Computed values

Crystal & Space group & Functional & Remark & Result \\
\hline
ScIrSn2 & Cmcm & DFT (r2SCAN) & - & mean imaginary dielectric constant ε₂ due to interband transitions at wavelengths of 800 to 2500 nm 28 \\
Mg2TiRh4Ga & P4/mmm & DFT (r2SCAN) & - & volume-normalised absorption cross-section of a small spherical particle in water over 400–700 nm 12 μm²/μm³; volume-normalised absorption cross-section of a small spherical particle in water over 700–1350 nm 5.4 μm²/μm³ \\
Ta2NbP & Cmcm & DFT (r2SCAN) & - & g(EF) 0.41 per eV per atom \\
Sc2Cu5Zn12 & R-3m & DFT (r2SCAN) & - & λ_dip (reflectance) 450 nm; dip reflectivity R_dip 39 % \\
Ba2CdZnSb2F2 & P-4m2 & r2SCAN + spin-orbit coupling & - & r²SCAN bandgap including SOC 0.00 eV \\
La2In3Al2 & C2/m & DFT (r2SCAN) & - & g(EF) 0.38 per eV per atom \\
Au2Al & Cmc2_1 & DFT (r2SCAN) & - & R(450 nm) 72 %; R(550 nm) 74 %; R(633 nm) 73 %; R(650 nm) 72 % \\
Mg3PdPt2 & P4/mmm & DFT (r2SCAN) & - & perceptual lightness L* 83; CIE 1976 a* coordinate 4; CIELAB b* 2; metric chroma C*ab 4 \\
Pr2Re3Si5 & P4/mnc & DFT (r2SCAN) & - & enthalpy of formation -0.57 eV per atom \\
Y6Sb2Te3S & C2/m & r2SCAN+rVV10 & - & bulk modulus K 68 GPa \\
Ba10NiTi8NbO30 & I4/mmm & r2SCAN+U & - & Ti–O nearest-neighbor distance 1.82 Å; Nb–O nearest-neighbor distance 1.99 Å; Ni–O nearest-neighbor distance 2.00 Å; Ba–O nearest-neighbor distance 2.82 Å \\
filled skutterudite CaRu4As12 & - & DFT (r2SCAN) & metallic, and in good metals electrons carry most of the heat & B/G ratio 1.82; speed of longitudinal sound waves 5.67 km/s; vt 3.19 km/s; average elastic wave velocity vm 3.55 km/s; Debye temperature (ΘD) 401 K; minimum phonon thermal conductivity 0.97 W/(m K) \\